DFT results

Within GGA-PBEsol, MoP3TaW (R3) is found to have an elastic stiffness constant C33 of 487.2 GPa, an elastic stiffness constant C44 of 199.5 GPa, a Drude plasma energy ħω_p averaged over directions of 4.962 eV, a Drude ħω_p (ab-plane component) of 4.338 eV, a ħω_p,c of 6.019 eV and a bulk resistivity × MFP, directional mean of 10.98 10⁻¹⁶ Ω m². BaGe2LaRh2 (P4mm) was studied in HSE06 hybrid DFT (remark: doubtful: it relaxed to a cell whose proportions differ from the given one's by over 8%), where its elastic stiffness constant C33 equals 16.45 GPa, its elastic stiffness constant C44 equals 18.24 GPa, its Poisson's ratio from the Hill-averaged bulk and shear moduli equals 0.183, its speed of sound (longitudinal, polycrystalline) equals 3.121 km s⁻¹, its transverse elastic wave velocity in the polycrystal equals 1.944 km s⁻¹ and its Debye temperature from elastic constants equals 216.3 K. FrPtF6 (R-3m) was studied in GGA-PBEsol, where its elastic stiffness constant C33 equals 15.69 GPa, its elastic stiffness constant C44 equals 4.58 GPa, its Poisson's ratio from the Hill-averaged bulk and shear moduli equals 0.343, its speed of sound (longitudinal, polycrystalline) equals 1.600 km s⁻¹, its transverse elastic wave velocity in the polycrystal equals 0.782 km s⁻¹ and its Debye temperature from elastic constants equals 97.43 K. Ti3Te2 (I4/mmm) was studied in rVV10, where its elastic stiffness constant C33 equals 56.52 GPa, its elastic stiffness constant C44 equals 14.85 GPa and its Poisson's ratio from the Hill-averaged bulk and shear moduli equals 0.252. Within GGA-PBEsol, YAg2Si2 (I4/mmm) is found to have an elastic stiffness constant C33 of 196.0 GPa, an elastic stiffness constant C44 of 72.49 GPa, a Drude plasma energy ħω_p averaged over directions of 4.379 eV, a Drude ħω_p (ab-plane component) of 4.505 eV, a ħω_p,c of 4.117 eV and a bulk resistivity × MFP, directional mean of 21.19 10⁻¹⁶ Ω m². Within GGA-PBEsol, GeMgSe4Zn (I-4) is found to have an elastic stiffness constant C33 of 42.54 GPa, an elastic stiffness constant C44 of 25.49 GPa, a Poisson's ratio from the Hill-averaged bulk and shear moduli of 0.300, a speed of sound (longitudinal, polycrystalline) of 3.450 km s⁻¹, a transverse elastic wave velocity in the polycrystal of 1.844 km s⁻¹ and a Debye temperature from elastic constants of 208.6 K. Within GGA-PBEsol, Si3GeSn2 (I-4m2) is found to have an elastic stiffness constant C33 of 109.0 GPa, an elastic stiffness constant C44 of 52.13 GPa, a Poisson's ratio from the Hill-averaged bulk and shear moduli of 0.237, a calculated Vickers hardness (empirical relation) of 6.426 GPa, a speed of sound (longitudinal, polycrystalline) of 5.314 km s⁻¹ and a transverse elastic wave velocity in the polycrystal of 3.120 km s⁻¹. Ba6MgZnSe8 (R32) was studied in HISS+SOC, where its elastic stiffness constant C33 equals 66.99 GPa, its elastic stiffness constant C44 equals 17.68 GPa, its Poisson's ratio from the Hill-averaged bulk and shear moduli equals 0.267, its speed of sound (longitudinal, polycrystalline) equals 3.680 km s⁻¹, its transverse elastic wave velocity in the polycrystal equals 2.074 km s⁻¹ and its Debye temperature from elastic constants equals 214.5 K. Within GGA-PBEsol, Al4PAsSb2 (I-42m) is found to have an elastic stiffness constant C33 of 95.96 GPa, an elastic stiffness constant C44 of 43.71 GPa, a maximum phonon frequency at Γ (simulation cell) of 377.9 cm^-1, a Poisson's ratio from the Hill-averaged bulk and shear moduli of 0.273, a calculated Vickers hardness (empirical relation) of 5.210 GPa and a speed of sound (longitudinal, polycrystalline) of 5.411 km s⁻¹. AgLiMgSe4Ti (I-4) was studied in vdW-DF, where its elastic stiffness constant C33 equals 41.39 GPa, its elastic stiffness constant C44 equals 13.33 GPa, its maximum phonon frequency at Γ (simulation cell) equals 317.4 cm^-1, its Poisson's ratio from the Hill-averaged bulk and shear moduli equals 0.361, its speed of sound (longitudinal, polycrystalline) equals 3.548 km s⁻¹ and its transverse elastic wave velocity in the polycrystal equals 1.655 km s⁻¹. Within GGA-PBEsol, Cd2GeSe4 (I-42m) is found to have an elastic stiffness constant C33 of 38.32 GPa, an elastic stiffness constant C44 of 20.72 GPa, a Poisson's ratio from the Hill-averaged bulk and shear moduli of 0.301, a speed of sound (longitudinal, polycrystalline) of 2.966 km s⁻¹, a transverse elastic wave velocity in the polycrystal of 1.581 km s⁻¹ and a Debye temperature from elastic constants of 174.1 K. Within GGA-PBEsol, BaCaZn (P4/nmm) is found to have an elastic stiffness constant C33 of 31.38 GPa, an elastic stiffness constant C44 of 12.65 GPa, a Drude plasma energy ħω_p averaged over directions of 3.353 eV, a Drude ħω_p (ab-plane component) of 3.670 eV, a ħω_p,c of 2.607 eV and a bulk resistivity × MFP, directional mean of 17.96 10⁻¹⁶ Ω m². Within GGA-PBEsol, Al2SiTi3Zr3 (P-62m) is found to have an elastic stiffness constant C33 of 133.2 GPa, an elastic stiffness constant C44 of 80.08 GPa, a Poisson's ratio from the Hill-averaged bulk and shear moduli of 0.310, a speed of sound (longitudinal, polycrystalline) of 6.184 km s⁻¹, a transverse elastic wave velocity in the polycrystal of 3.244 km s⁻¹ and a Debye temperature from elastic constants of 410.6 K. NbNi2TiZn2 (P-3m1) was studied in HSE06 hybrid DFT, where its elastic stiffness constant C33 equals 314.5 GPa, its elastic stiffness constant C44 equals 49.37 GPa, its Poisson's ratio from the Hill-averaged bulk and shear moduli equals 0.309, its speed of sound (longitudinal, polycrystalline) equals 5.618 km s⁻¹, its transverse elastic wave velocity in the polycrystal equals 2.954 km s⁻¹ and its Debye temperature from elastic constants equals 413.3 K. Ag2CaSnCl6 (R3) was studied in PBE0, where its elastic stiffness constant C33 equals 35.83 GPa, its elastic stiffness constant C44 equals 7.90 GPa, its Poisson's ratio from the Hill-averaged bulk and shear moduli equals 0.391, its speed of sound (longitudinal, polycrystalline) equals 3.301 km s⁻¹, its transverse elastic wave velocity in the polycrystal equals 1.397 km s⁻¹ and its Debye temperature from elastic constants equals 156.4 K. Within DFT-LDA, CsPbTlCl6 (P312) (remark: doubtful: it relaxed to a cell whose proportions differ from the given one's by over 8%) is found to have an elastic stiffness constant C33 of 7.95 GPa, an elastic stiffness constant C44 of 6.76 GPa, a Poisson's ratio from the Hill-averaged bulk and shear moduli of 0.400, a speed of sound (longitudinal, polycrystalline) of 1.942 km s⁻¹, a transverse elastic wave velocity in the polycrystal of 0.793 km s⁻¹ and a Debye temperature from elastic constants of 82.81 K. Within GGA-PBEsol, Au3Y2Zn (R-3m) is found to have an elastic stiffness constant C33 of 181.2 GPa, an elastic stiffness constant C44 of 32.93 GPa, a Drude plasma energy ħω_p averaged over directions of 4.645 eV, a Drude ħω_p (ab-plane component) of 4.461 eV, a ħω_p,c of 4.991 eV and a bulk resistivity × MFP, directional mean of 11.49 10⁻¹⁶ Ω m². AuGe2InO6 (R3) was studied in GGA-PBEsol, where its elastic stiffness constant C33 equals 222.9 GPa, its elastic stiffness constant C44 equals 57.27 GPa, its Poisson's ratio from the Hill-averaged bulk and shear moduli equals 0.314, its speed of sound (longitudinal, polycrystalline) equals 5.419 km s⁻¹, its transverse elastic wave velocity in the polycrystal equals 2.822 km s⁻¹ and its Debye temperature from elastic constants equals 425.4 K. Within GGA-PBEsol, InPd3Pt4 (I4/mmm) is found to have an elastic stiffness constant C33 of 281.4 GPa, an elastic stiffness constant C44 of 76.69 GPa, a Poisson's ratio from the Hill-averaged bulk and shear moduli of 0.378, a speed of sound (longitudinal, polycrystalline) of 4.321 km s⁻¹, a transverse elastic wave velocity in the polycrystal of 1.913 km s⁻¹ and a Debye temperature from elastic constants of 259.1 K. Within r2SCAN meta-GGA, ordered GeS1.75Te0.25 (R3m) is found to have an elastic stiffness constant C33 of 113.1 GPa, an elastic stiffness constant C44 of 18.35 GPa, a Poisson's ratio from the Hill-averaged bulk and shear moduli of 0.301, a speed of sound (longitudinal, polycrystalline) of 4.494 km s⁻¹, a transverse elastic wave velocity in the polycrystal of 2.396 km s⁻¹ and a Debye temperature from elastic constants of 289.5 K. CF2Sc2 (P-3m1) was studied in HSE06+D3(BJ), where its elastic stiffness constant C33 equals 59.84 GPa, its elastic stiffness constant C44 equals 76.28 GPa and its Poisson's ratio from the Hill-averaged bulk and shear moduli equals 0.193. Within GGA-PBEsol, Cl6Cs2LiRh (P-3m1) is found to have an elastic stiffness constant C33 of 31.58 GPa, an elastic stiffness constant C44 of 3.43 GPa, a Poisson's ratio from the Hill-averaged bulk and shear moduli of 0.277, a speed of sound (longitudinal, polycrystalline) of 2.469 km s⁻¹, a transverse elastic wave velocity in the polycrystal of 1.371 km s⁻¹ and a Debye temperature from elastic constants of 152.7 K. NiCo2Si2 (P3m1) was studied in HSE03, where its elastic stiffness constant C33 equals 449.2 GPa, its elastic stiffness constant C44 equals 69.47 GPa, its Poisson's ratio from the Hill-averaged bulk and shear moduli equals 0.319, its speed of sound (longitudinal, polycrystalline) equals 7.048 km s⁻¹, its transverse elastic wave velocity in the polycrystal equals 3.636 km s⁻¹ and its Debye temperature from elastic constants equals 537.8 K. Within GGA-PBEsol, AlCTaZr (P63mc) is found to have an elastic stiffness constant C33 of 276.6 GPa, an elastic stiffness constant C44 of 130.5 GPa, a Poisson's ratio from the Hill-averaged bulk and shear moduli of 0.216, a speed of sound (longitudinal, polycrystalline) of 6.221 km s⁻¹, a transverse elastic wave velocity in the polycrystal of 3.744 km s⁻¹ and a Debye temperature from elastic constants of 495.8 K.